Computed values

Formula, Case, Theory, Remark, Lower bound on the base-10 logarithm of the uptake rate on Ru(0001) relative to SiO2 at 150 °C, Lower bound on the base-10 logarithm of the uptake rate on Ru(0001) relative to SiO2 at 250 °C, Lower bound on the base-10 logarithm of the uptake rate on Ru(0001) relative to SiO2 at 350 °C, Upper limit of log10(R_Ru(0001)/R_SiO2) for uptake at 150 °C, Upper limit of log10(R_Ru(0001)/R_SiO2) for uptake at 250 °C, Upper limit of log10(R_Ru(0001)/R_SiO2) for uptake at 350 °C
"bare ruthenium(0001) versus amorphous SiO2, OH coverage 4.1 nm⁻²", "initial uptake of tricarbonyl(1,3-cyclohexadiene)ruthenium after the inhibitor 3-hexyne (100 Pa; a layer with a one-molecule gap in each cell wherever it stays), precursor pressure of 10 Pa", transition-state theory on optB88-vdW//r2SCAN+rVV10 (no better than guessing on published processes), "r2SCAN+rVV10 missed its lab check on sticking probabilities; first steps on ideal surfaces, not a film's selectivity; one patch of a glass that a learned potential made; the limits are for a further step that takes 1 s or no time; the slab has a lower form; this approach missed its lab check on selectivity; uptake on Ru(0001) is rough; uptake on SiO2 may be too low", -5.9, -5.1, -4.6, 2.6, 3.4, 2.3